First-principles data

Task: estimate the vdW-DF2 result for trigonal MgAu₂ZnGa [P3m1].
Answer: DOS within ~0.2 eV of EF 0.293 states/eV per atom

Task: estimate the SevenNet-l3i5 (machine-learned potential) result for MgYPdRh [F-43m].
Answer: volume 18.6 Å³ per atom

Q: What does DFT (PBEsol) give for YGaO3 [Pcca] (remark: without LO-TO splitting)?
A: The maximum zone-center phonon frequency (no LO-TO splitting) is 728 cm^-1.

Q: What does MS0 give for trigonal Al₂TaC₃ [P3̄m1] (same cell size and shape as Zr₂TaC₃)?
A: The calculated Eg is 0.00 eV.

Task: estimate the r2SCAN meta-GGA result for rhombohedral In₂Ga₅N₇ [R3m].
Answer: CBM effective mass 0.12 m₀

Q: What does HSE06 hybrid DFT give for rhombohedral Sc₂PbSnO₆ [R3]?
A: The calculated minimum direct band gap is 3.578 eV.

Task: estimate the SevenNet-l3i5 (machine-learned potential) result for orthorhombic PtGaAl₂ [Cmcm].
Answer: frequency of the lowest Γ-point optical mode (negative values denote imaginary frequencies) 47.81 cm^-1

Task: estimate the r2SCAN meta-GGA result for orthorhombic Sc₂HfRu₃Si₃ [Amm2].
Answer: calculated density 7.851 g/cm3, ⟨dNN⟩ 2.550 Å, lattice parameter a 3.454 Å, unit-cell parameter b 11.77 Å, c 6.823 Å and ⟨dNN⟩ (Hf site, 11-fold coordination) 2.840 Å

Task: estimate the HSE06 hybrid DFT result for tetragonal Mg₂ZnHgS₄ [P4̄2m].
Answer: frequency of the lowest Γ-point optical mode (negative values denote imaginary frequencies) 49.21 cm^-1

Q: What does PBE0 give for In7P2As2Sb3 [R3m]?
A: The volume is 30.2 Å³ per atom.

Q: What does PET-OMat-S (machine-learned potential) give for GaAl6P2As5 [R3m]?
A: The C44 is 36.42 GPa, the ν_VRH is 0.255, the empirically predicted hardness HV is 6.210 GPa, the aggregate compressional wave velocity VP is 5.992 km s⁻¹, the polycrystalline transverse sound velocity is 3.437 km s⁻¹ and the θD from elastic constants is 401.1 K.

Q: What does DFT (PBEsol) give for tetragonal MgCd₂HgTe₄ [P4̄2m] (under 3 GPa pressure) (remark: without LO-TO splitting)?
A: The maximum zone-center phonon frequency (no LO-TO splitting) is 275 cm^-1.

Task: estimate the DFT-LDA result for TiPt2S2Se4 [P3m1] (-1.5% biaxial strain in the (0001) plane, other dimensions held).
Answer: DOS within ~0.2 eV of EF 0.280 states/eV per atom, energy difference ΔE with respect to the unstrained lattice 6.018 meV per atom and mean in-plane stress (negative in compression) -3.499 GPa

Q: What does r2SCAN meta-GGA give for orthorhombic Ti₂AgB₂ [Cmmm]?
A: The lattice parameter a is 3.028 Å, the unit-cell parameter b is 11.88 Å, the c is 3.303 Å, the calculated density is 6.292 g/cm3 and the ⟨dNN⟩ is 2.129 Å.

Q: What does r2SCAN meta-GGA give for ZrTi2GeO8 [Pmmm] (remark: doubtful: the cell and its end members may not have kept one structure)?
A: The mixing enthalpy with respect to Pmmm Zr₃GeO₈ and Pmmm Ti₃GeO₈ is 41.08 meV per atom.

Q: What does MACE-MPA-0 (machine-learned potential) give for orthorhombic CaSnSb₂O₈ [Cmmm]?
A: The frequency of the lowest Γ-point optical mode (negative values denote imaginary frequencies) is 99.67 cm^-1.

Q: What does DD-RSH-CAM give for orthorhombic RbKAuAs [Ama2]?
A: The calculated minimum direct band gap is 2.109 eV.

Q: What does PET-OMat-S (machine-learned potential) give for hexagonal BaIn₂ [P6/mmm]?
A: The heat of formation is -0.43 eV/atom.

Task: estimate the DD-r2SCANH result for tetragonal RbAgCdTe₂ [I4̄m2] (same cell size and shape as RbNaCdTe₂).
Answer: calculated Eg 1.69 eV

Task: estimate the mBEEF result for MoAgZn2 [P4/mmm].
Answer: volume 15.1 Å³ per atom

Task: estimate the r2SCAN+SOC result for orthorhombic EuNiZnAl₂ [Fmm2].
Answer: DOS within ~0.4 eV of EF 1.331 states/eV per atom, largest on-site spin moment 6.376 μ_B and largest absolute orbital contribution to an atom's magnetic moment 0.486 μ_B

Q: What does N12 give for monoclinic NaTl₂TaO₄ [Cm]?
A: The hole eff. mass (directional harmonic avg.) is 1.415 m₀.

Task: estimate the DFT-LDA result for MgPtPd2 [P4/mmm] (+1% biaxial strain in the (001) plane).
Answer: volume 14.6 Å³ per atom

Task: estimate the DFT-LDA result for tetragonal SnGe₄C [I4̄m2] (remark: doubtful: the cell is unstable against strain in DFT).
Answer: bulk modulus B 85 GPa